{"formula": "gaseous Hf(MeCp)Me(OMe)", "case": "name: methoxo(methyl)(methylcyclopentadienyl)hafnium", "xc": "binary-encounter-Bethe (BEB) theory on G0W0 levels//ωB97X-D3(BJ)", "remark": "not checked against measurements", "electron collisional ionisation rate coefficient in a Maxwellian plasma with kT_e = 2 eV [m³/s]": 2.2e-15, "electron collisional ionisation rate coefficient in a Maxwellian plasma with kT_e = 3 eV [m³/s]": 1.1e-14, "electron collisional ionisation rate coefficient in a Maxwellian plasma with kT_e = 5 eV [m³/s]": 5.3e-14, "electron collisional ionisation rate coefficient in a Maxwellian plasma with kT_e = 10 eV [m³/s]": 2.3e-13}
{"formula": "gaseous Ru(acac)", "case": "name: (acetylacetonato)ruthenium", "xc": "binary-encounter-Bethe (BEB) theory on G0W0 levels//ωB97X-D3(BJ)", "remark": "not checked against measurements; a ground state's spin is unsure", "electron collisional ionisation rate coefficient in a Maxwellian plasma with kT_e = 2 eV [m³/s]": 2.4e-15, "electron collisional ionisation rate coefficient in a Maxwellian plasma with kT_e = 3 eV [m³/s]": 1.2e-14, "electron collisional ionisation rate coefficient in a Maxwellian plasma with kT_e = 5 eV [m³/s]": 5.1e-14, "electron collisional ionisation rate coefficient in a Maxwellian plasma with kT_e = 10 eV [m³/s]": 2.1e-13}